We ran r²SCAN on Be at an interstitial site in wurtzite GaN (space group P6₃mc, #186) (charge +2, C3v symmetry, local vibrational mode: the 3rd highest of 3, 2-fold degenerate, in a phonon gap) and found that its kinetic energy distribution (KED) fraction for the most strongly contributing of 3 N atoms located 1.68 Å from the defect Be is 0.22, its fraction of the mode's kinetic energy on an N atom 1.68 Å from the defect's Be (2nd largest fraction among 3 such atoms) is 0.22, its fraction of the mode's kinetic energy on an N atom 1.68 Å from the defect's Be (3rd largest fraction among 3 such atoms) is 0.22, its kinetic energy distribution (KED) fraction for the Be atom in the defect is 0.15, its squared amplitude of the normalised mass-weighted eigenvector on a Ga atom 2.26 Å from the defect Be, larger of 2 such values is 0.03 and its lesser of the fractional contributions to the mode kinetic energy from the 2 Ga neighbours 2.26 Å away from the Be of the defect is 0.03.

We ran r²SCAN on the Al–H complex (Al(La)–Hᵢ) in A-type La₂O₃ (charge -1, Cs symmetry, local vibrational mode: the highest of 7) and found that its kinetic energy distribution (KED) fraction for the H atom in the defect is 0.97 and its angle between the c axis and the displacement of the defect H atom is 90 degrees.

We ran r²SCAN on interstitial P in zinc-blende GaP (space group F-43m) (charge 0, Cs symmetry, local vibrational mode: the highest of 3 found about its light atoms, mainly a stretch of P-P) and found that its kinetic energy distribution (KED) fraction for the P atom in the defect is 0.51, its E_kin(atom)/E_kin(mode) for one P at 2.10 Å from the defect P is 0.45, its fraction of the mode's kinetic energy on a Ga atom 2.22 Å from the defect's P atom is 0.02 and its angular deviation from ⟨111⟩ of the motion of the phosphorus atom in the defect is 17 degrees.

We ran r²SCAN on Al on Y's site next to Ge on Y's site in cubic Y2O3 (space group Ia-3) (charge +1, C1 symmetry, local vibrational mode: the only one found about its light atoms, mostly of atoms other than the defect's Al) (remark: may lie within the host's longitudinal optical band) and found that its fraction of the mode's kinetic energy on one O atom 1.84 Å from the defect Al atom is 0.22, its fractional contribution of a nearby oxygen atom to the kinetic energy of the mode (greater of 2 such contributions) is 0.18, its fraction of the mode's kinetic energy on one O atom 1.87 Å from the defect Al atom is 0.18, its fractional contribution of a nearby oxygen atom to the kinetic energy of the mode (lesser of 2 such contributions) is 0.05, its fraction of the mode's kinetic energy on one O atom 2.05 Å from the defect Al atom is 0.04 and its kinetic energy fraction of the mode localized on a Ge atom near the defect is 0.04.

When interstitial C next to interstitial O in 4H-SiC (space group P63mc) (4H polytype, charge -2, C1 symmetry, local vibrational mode: the 3rd highest of 4 found about its light atoms, mainly a stretch of C-O) is calculated with r²SCAN (remark: may lie within the host's longitudinal optical band), the kinetic energy distribution (KED) fraction for the O atom in the defect is 0.35, the kinetic energy distribution (KED) fraction for the C atom in the defect is 0.27, the E_kin(atom)/E_kin(mode) for one C at 1.47 Å from the defect C is 0.11, the fractional contribution of a nearby carbon atom to the kinetic energy of the mode (greater of 2 such contributions) is 0.06, the fractional contribution of a nearby carbon atom to the kinetic energy of the mode (lesser of 2 such contributions) is 0.04 and the angle between the c axis and the displacement of the defect O atom is 35 degrees.